First-principles data

1. [CeF(H2O)7]³⁺(aq), square-antiprismatic geometry, singlet state: ωB97M-V/SMD//B3LYP-D4 with no outer waters Wiberg index W_Ce–F 1.11, WBI_min(Ce–OH2) 0.41, largest Ce–water Wiberg bond order 0.44